DFT results

* W$_{3}$Os$_{4}$B$_{3}$ (No. 186): r²SCAN shear modulus 114.2 GPa, Young's modulus 310 GPa
* Sc$_{2}$CuAl$_{3}$ (No. 166): r²SCAN shear modulus 71 GPa, Young's modulus 172 GPa
* La2CoGe3 (P6/mmm): GGA-PBE shear modulus 52.7 GPa, Young's modulus 129 GPa
* SrBCCl (No. 64): r²SCAN shear modulus 49 GPa, Young's modulus 118 GPa
* ThB$_{6}$ (No. 221): r²SCAN shear modulus 126.9 GPa, Young's modulus 315 GPa
* anti-Th3P4-type Nd$_{4}$Sb$_{3}$: r2SCAN+rVV10 shear modulus 33 GPa, Young's modulus 85 GPa
* LiRh$_{6}$Si$_{4}$ (No. 187): r²SCAN shear modulus 79 GPa, Young's modulus 209 GPa
* PrBeB (P63/mmc): GGA-PBE shear modulus 36 GPa, Young's modulus 95 GPa
* PtCuZn (I4mm): r²SCAN shear modulus 58 GPa, Young's modulus 157 GPa
* HfSb (P213): r²SCAN shear modulus 59 GPa, Young's modulus 153 GPa
* VW2ReB4 (Pmm2): r²SCAN shear modulus 178 GPa, Young's modulus 456 GPa
* NiIr$_{2}$Zn$_{5}$ (No. 55): r2SCAN+rVV10 shear modulus 72 GPa, Young's modulus 191 GPa
* B2 YMg (Pm-3m): GGA-PBE shear modulus 21 GPa, Young's modulus 54 GPa [experiment: shear modulus 26.8 GPa (Voigt average from measured stiffnesses)]
* Lu$_{2}$PbTe (No. 166), no spin: r²SCAN shear modulus 36 GPa, Young's modulus 90 GPa
* FeBeSi (I4mm): r²SCAN shear modulus 189.5 GPa, Young's modulus 440 GPa
* NaInSn (No. 62): r²SCAN shear modulus 10 GPa, Young's modulus 27 GPa
* NdOs$_{4}$B$_{4}$ (No. 86): GGA-PBE shear modulus 105 GPa, Young's modulus 278 GPa
* ScAu$_{4}$Sn$_{4}$ (No. 156): r²SCAN shear modulus 17 GPa, Young's modulus 48 GPa
* beta-V2O5 (P21/m): r2SCAN+rVV10 shear modulus 48 GPa, Young's modulus 115 GPa
* Li$_{4}$MgNiSn$_{2}$ (No. 115): r²SCAN shear modulus 34 GPa, Young's modulus 83 GPa
* Cd$_{3}$O$_{2}$Cl$_{2}$ (No. 14): r²SCAN shear modulus 23 GPa, Young's modulus 62 GPa
* Rb2O2 (P63/mmc): r²SCAN shear modulus 14 GPa, Young's modulus 36 GPa
* alpha-LiSiON: GGA-PBE shear modulus 83 GPa, Young's modulus 196 GPa
* Ti6Hg2B (P-3m1): r²SCAN shear modulus 48 GPa, Young's modulus 127 GPa